DFT results

Calculations on Pb3HgS4 (space group P-43m) with optB88-vdW yield a formation energy of -0.36 eV per atom.